First-principles data

Task: estimate the DFT (r2SCAN) result for HfZr₂O₆ in P3̄1m.
Answer: lowest optical phonon frequency at Γ (imaginary shown as negative) 43.40 cm⁻¹, average high-frequency dielectric constant 4.698, direction-averaged n(0) 2.167 and birefringence (ne − no) -0.175

Task: estimate the PET-OMAD-S (machine-learned potential) result for Zn₅S₄Te in P3m1 ([11̄00] axis strained uniaxially by -2%).
Answer: lowest optical phonon frequency at Γ (imaginary shown as negative) 21.69 cm⁻¹

Q: What does HSE03 give for Zr₂AuAg in Cmmm (lattice fixed to that of Zr₂AuZn)?
A: The lowest optical phonon frequency at Γ (imaginary shown as negative) is 84.49 cm⁻¹.

Q: What does DFT (PBEsol) give for Al2PAs in Pmc21 (at 4 GPa)?
A: The lowest optical phonon frequency at Γ (imaginary shown as negative) is 63.44 cm⁻¹, the mean κ_lat (T = 300 K) is 34.05 W/m·K and the average κL at 300 K (isotopically pure) is 34.05 W/m·K.

Q: What does PET-OMAD-S (machine-learned potential) give for Hg₂Zn₃S₂Te₃ in R3m?
A: The lowest optical phonon frequency at Γ (imaginary shown as negative) is 17.27 cm⁻¹.

Task: estimate the hybrid DFT (HSE06) result for InGaPAs in R3m (-1.5% biaxial strain in the (0001) plane).
Answer: lowest optical phonon frequency at Γ (imaginary shown as negative) 44.58 cm⁻¹

Q: What does DFT (r2SCAN) give for NaLaSe₂ in R3̄m?
A: The lowest optical phonon frequency at Γ (imaginary shown as negative) is 105.7 cm⁻¹, the average high-frequency dielectric constant is 5.302, the direction-averaged n(0) is 2.303 and the birefringence (ne − no) is -0.265.

Q: What does DFT (r2SCAN) give for GeSi2 in Imm2?
A: The lowest optical phonon frequency at Γ (imaginary shown as negative) is 111.4 cm⁻¹, the mean κ_lat (T = 300 K) is 78.08 W/m·K and the average κL at 300 K (isotopically pure) is 87.85 W/m·K.

Task: estimate the DFT (r2SCAN) result for La₃NiAg₂ in P4/mmm.
Answer: lowest optical phonon frequency at Γ (imaginary shown as negative) 26.37 cm⁻¹

Task: estimate the PET-OMat-S (machine-learned potential) result for PtAuSn₄ in P4/mmm.
Answer: lowest optical phonon frequency at Γ (imaginary shown as negative) 35.69 cm⁻¹

Task: estimate the DFT (r2SCAN) result for Be₃CdTe₄ in P4̄3m (lattice fixed to that of Be₃ZnTe₄).
Answer: lowest optical phonon frequency at Γ (imaginary shown as negative) 63.54 cm⁻¹

Task: estimate the hybrid DFT (HSE06) result for TiTaNbIr in F4̄3m.
Answer: lowest optical phonon frequency at Γ (imaginary shown as negative) 151.9 cm⁻¹

Task: estimate the DFT (r2SCAN) result for Y3Sc2GaN6 in P3m1.
Answer: lowest optical phonon frequency at Γ (imaginary shown as negative) 61.39 cm⁻¹

Q: What does DFT (r2SCAN) give for ZrRuSe in F4̄3m?
A: The lowest optical phonon frequency at Γ (imaginary shown as negative) is 177.7 cm⁻¹.

Q: What does PET-MAD-S 1.6 (machine-learned potential) give for TiMo₅CuAg in Pmm2?
A: The lowest optical phonon frequency at Γ (imaginary shown as negative) is 123.2 cm⁻¹.

Task: estimate the MEAM (force field) result for Pt₇Ni₂ in P3̄1m (P = 2.5 GPa).
Answer: lowest optical phonon frequency at Γ (imaginary shown as negative) 76.52 cm⁻¹

Q: What does DFT (PBEsol) give for FeIr7 in Fm-3m (at 10 GPa) (remark: not the ground state)?
A: The lowest optical phonon frequency at Γ (imaginary shown as negative) is 83.99 cm⁻¹.

Q: What does DFT (PBEsol) give for BiInF6 in R-3 (remark: doubtful)?
A: The lowest optical phonon frequency at Γ (imaginary shown as negative) is 70.59 cm⁻¹.

Q: What does PET-MAD-S 1.6 (machine-learned potential) give for RbScCdF₆ in P312?
A: The lowest optical phonon frequency at Γ (imaginary shown as negative) is 74.87 cm⁻¹.

Q: What does hybrid DFT (HSE06) give for Ag₂In₂S₃Se in C2?
A: The lowest optical phonon frequency at Γ (imaginary shown as negative) is 34.85 cm⁻¹.

Q: What does DFT (r2SCAN) give for ZnAl2Se4 in I-42m (-2% biaxial strain in the (110) plane)?
A: The lowest optical phonon frequency at Γ (imaginary shown as negative) is 91.58 cm⁻¹.

Task: estimate the PET-MAD-S 1.6 (machine-learned potential) result for Cd₈S₅Te₃ in P3m1.
Answer: lowest optical phonon frequency at Γ (imaginary shown as negative) 16.95 cm⁻¹, mean κ_lat (T = 300 K) 3.061 W/m·K, lattice thermal conductivity κ⊥ (normal to c) at 300 K 3.564 W/m·K, lattice contribution to the c-axis thermal conductivity at 300 K 2.055 W/m·K and average κL at 300 K (isotopically pure) 3.124 W/m·K

Q: What does HISS give for HfPdAl₂ in P4/mmm?
A: The lowest optical phonon frequency at Γ (imaginary shown as negative) is 114.5 cm⁻¹.

Q: What does PET-MAD-S 1.6 (machine-learned potential) give for CaCd2ZnTe4 in I-4?
A: The lowest optical phonon frequency at Γ (imaginary shown as negative) is 41.64 cm⁻¹, the mean κ_lat (T = 300 K) is 2.613 W/m·K, the lattice thermal conductivity κ⊥ (normal to c) at 300 K is 2.769 W/m·K, the lattice contribution to the c-axis thermal conductivity at 300 K is 2.301 W/m·K and the average κL at 300 K (isotopically pure) is 2.642 W/m·K.